compound, space group, system, theory, result
monoclinic TcNi3Ge4 (technetium nickel germanide), Pm, (101) face, PET-MAD, "transition-state energy for splitting H2 by a learned potential, which relaxed the structures -0.57 eV; adsorption energy of whole H2 by a learned potential, which relaxed the structures -0.58 eV; energy of H2's fragments side by side by a learned potential, which relaxed the structures -0.71 eV"
tetragonal GdRu2P2 (gadolinium ruthenium phosphide), I4/mmm, (001) face, PET-MAD, "transition-state energy for splitting H2 by a learned potential, which relaxed the structures 0.14 eV; adsorption energy of whole H2 by a learned potential, which relaxed the structures -0.16 eV; energy of H2's fragments side by side by a learned potential, which relaxed the structures -0.21 eV"
orthorhombic La-Cu-Pb compound La3Cu4Pb4, Immm, (011) face, PET-MAD, "transition-state energy for splitting H2 by a learned potential, which relaxed the structures 0.36 eV; adsorption energy of whole H2 by a learned potential, which relaxed the structures -0.17 eV; energy of H2's fragments side by side by a learned potential, which relaxed the structures 0.04 eV"
YZrSb, I4/mmm, (001) surface, PET-MAD, "transition-state energy for splitting H2 by a learned potential, which relaxed the structures 0.76 eV; energy of H2's fragments side by side by a learned potential, which relaxed the structures -0.03 eV"
tetragonal ZrGeSb, P4/nmm, (001) face, PET-MAD, "transition-state energy for splitting H2 by a learned potential, which relaxed the structures 0.98 eV; energy of H2's fragments side by side by a learned potential, which relaxed the structures 0.01 eV"
NiAlSi, F-43m, (111) surface, PET-MAD, "transition-state energy for splitting H2 by a learned potential, which relaxed the structures 0.50 eV; energy of H2's fragments side by side by a learned potential, which relaxed the structures -0.45 eV"
tetragonal W-Re-Ga compound WReGa, P4/nmm, (001) face, PET-MAD, "transition-state energy for splitting H2 by a learned potential, which relaxed the structures 0.61 eV; energy of H2's fragments side by side by a learned potential, which relaxed the structures -0.43 eV"
rhombohedral NbVIn2C (niobium vanadium indium carbide), R3m, (10-14) face, PET-MAD, "transition-state energy for splitting H2 by a learned potential, which relaxed the structures -0.11 eV; adsorption energy of whole H2 by a learned potential, which relaxed the structures -0.37 eV; energy of H2's fragments side by side by a learned potential, which relaxed the structures -0.92 eV"